Computed values

Task: estimate the r²SCAN+rVV10 result for monoclinic (P21/c) Hf0.5Zr0.5O2 with Si on 6.25% of the cation sites (clamped to the polar phase's (001) plane at -1% biaxial strain, in its own lowest orientation, one quasi-random Hf15Zr15Si2O64 cell) (remark: the monoclinic phase is strongly distorted).
Answer: effective number of nearest neighbors of Si 4.4, average bond length of Si 1.717 angstrom, effective number of nearest neighbors of Hf 6.5, average bond length of Hf 2.115 angstrom, effective number of nearest neighbors of Zr 6.4 and average bond length of Zr 2.128 angstrom

Task: estimate the hybrid DFT (HSE06) result for Er substituting for B in h-boron nitride.
Answer: zero-phonon line for electron capture in charge state +1 4.91 eV, Franck-Condon shift d_FC for capture of an electron by a center of charge +1 0.69 eV, ⟨ħω⟩ (e⁻ capture, initial q = +1) 112 meV, configuration-coordinate crossing-point barrier for electron capture by the +1 charge state 6.42 eV, luminescence band maximum for radiative capture of an electron by the defect with charge +1 4.22 eV and emission bandwidth at room temperature for electron capture by a center of charge +1 0.66 eV

Q: What does B2GP-PLYP-D3(BJ)//ωB97X-D3(BJ) give for the reaction SiH3(NC4H8)(g) + e⁻ → SiH3⁻(g) + NC4H8(g) (ligand: pyrrolidino) (remark: not checked against measurements)?
A: The 0 K thermochemical threshold energy is 2.53 eV.

Q: What does hybrid DFT (HSE06) give for a C dangling bond back-bonded to three Si atoms near the interface of SiO2 on the polar (0001) and (000-1) faces of 4H-SiC (0.8 Å into the 4H-SiC from interface 2, the C face, (000-1), of 4H-SiC against SiO2, total charge 0, reaction: C-H + H′2 → C-H′ + HH′) (remark: one path at one site in one model; this method missed its lab check)?
A: The energy of the reaction's starting structure, taking the isolated uncharged passivated site plus H2 in vacuum as zero is 0.05 eV, the E(TS) w.r.t. isolated passivated site (q = 0) + gas-phase H2 is 3.47 eV and the relative energy of the final state (zero = neutral passivated site alone + H2 gas) is 0.05 eV.